First-principles data

Mg$_2$Cd$_8$S$_6$Te$_3$Se [Pm] / revM06 / computed energy gap: 2.68 eV